DFT results

VAu3 (P4/nmm), (110) surface, 4.4 Å film; PET-OMat-S (machine-learned potential); surface energy γ 1.0 J/m^2